formula, symmetry, case, theory, calculated smallest direct gap [eV]
K4H2ClBr, P2/m, +3% biaxial strain in the (001) plane, DD-RSH-CAM, 6.647
CsRbCaI4, I4mm, -, r2SCANh, 5.004